Calculated properties

At the PBE level, MgCdTe2 (P3m1) shows an effective mass of electrons of 0.11 mₑ. According to RPBE, Fe2 Ge1 S4 (Fd-3m, cubic) (+1.6% (001) biaxial strain) has an average DOS within approximately ±0.4 eV of the Fermi level of 0.526 states/eV per atom. At the PBEsol level, an ultrathin sheet of Pt2 S2 Se4 Ti1 (uniaxial Δa/a_0 = -2%, with a the shortest lattice vector) shows a hole effective mass (harmonic mean over directions) of 0.266 mₑ, a strain energy per atom of 3.377 meV per atom and a σ_2D (uniaxial, tensile positive) of -1.459 N/m. According to PBEsol, Al1 O3 Sc1 (C2/m, monoclinic) (+0.8% (001) biaxial strain) (remark: without LO-TO splitting) has a top zone-centre optical mode of 769 1/cm. At the PBEsol level, ordered Ge0.5625Si0.4375 (Cm, monoclinic) shows a calculated bandgap energy of 0.4 eV. According to MACE-MPA-0 (machine-learned potential), NbVN2 (Pmm2) (-1.5% uniaxial strain along [100]) has an atomic volume of 10 Å³ per atom. At the PBE level, Ta4WC5 (I4/m) (+4.5% uniaxial strain along [001]) shows an atomic volume of 11 Å³ per atom. According to HSE06, As2 Cd2 Sr1 (P-3m1, trigonal) has a calculated minimum vertical band gap of 1.010 eV. According to PBE, Hf2 O8 Ti1 Zr1 (R3m, rhombohedral) (under an applied pressure of 6 GPa) has a calculated minimum vertical band gap of 2.065 eV. At the LAK level, Hf1 Se1 Te1 (P3m1, trigonal) (under an applied pressure of 2 GPa) shows a DOS(E_F) of 0.167 states/eV per atom and an average band velocity magnitude at E_F of 3.850 10⁵ m/s. At the PBEsol level, an ultrathin sheet of O2 S3 Se1 Ti1 Zr1 (+2% equibiaxial in-plane strain) shows an average nearest-neighbor distance of 2.066 angstrom, a thickness d from the bottommost to the topmost atom of 6.011 angstrom, a d_min(O–first shell) of 1.728 angstrom and a longest center-to-vertex distance in the O coordination polyhedron of 1.855 angstrom. According to PBEsol, a sheet of HfSe2 has an average in-plane Young's modulus of the sheet of 69.67 N/m.